Calculated properties

formula  case  functional  remark  result
sublimation 1/3 Cu3(C5H4F3N2)3(s) → CuC5F3H4N2(g) (C5H4F3N2 has SMILES Cc1cc(C(F)(F)F)n[n-]1)  molecular crystal, space group Cc, 2 formula units per primitive cell  r2SCAN+rVV10//rev-vdW-DF2  the same calculation in rev-vdW-DF2 missed its lab check on differences between like compounds  E$_{sub}$ (no ZPE or thermal corrections) 357.1 kJ/mol; sublimation enthalpy at 298 K from the static energy with a −2RT correction 352.2 kJ/mol
clean Ru(0001) surface  tricarbonyl(trimethylenemethane)ruthenium adsorbed on a full inhibitor layer of trimethoxy(propyl)silane (bound by Si(nPr)(OMe)3 → SiC6H15O3* + ½ H2; 1.9 per nm²), lateral cell area: 1.57 nm²  r2SCAN+rVV10  -  shortest O–H distance between the molecule and an inhibitor (O in the molecule, H in the inhibitor) 2.47 Å; height of the precursor's Ru relative to the undisturbed layer's topmost non-H atom 1.6 Å; total Bader charge of the adsorbed molecule -0.02 e
the reaction SiF2N(CH3)2* → SiFN(CH3)2* + F* on Ni/Si-terminated NiSi(111)  -  rev-vdW-DF2  this method missed its lab check; no saddle, as the path falls straight to the products  barrier along the proposed path, relative to the adsorbed reactant 0.80 eV
amorphous InGaZnO$_4$ generated with a cooling rate of 270 K/ps  O atom (bonded to 2 Ga and 1 Zn at 1.83 to 1.96 Å), no defects, quench #3  HSE06 on r2SCAN geometries  such values missed their lab check; a learned potential made the glass  C_Q (e²qQ/h) of ¹⁷O 5.21 MHz